First-principles data

| compound | symmetry | case | functional | remark | result |
|---|---|---|---|---|---|
| SnZrS2Te2 | P3m1, #156 | +0.75% uniaxial strain along [11-20] | LDA | - | electronic density of states near the Fermi level (within about 0.2 eV) 0.234 states/eV per atom; E_strain 0.356 meV atom⁻¹; uniaxial stress σ (positive in tension) 0.492 GPa |
| Ag2ZnSnTe4 | I-42m | - | optB88-vdW | doubtful: it includes the strain energy of another functional's geometry | E_form -0.16 eV per atom |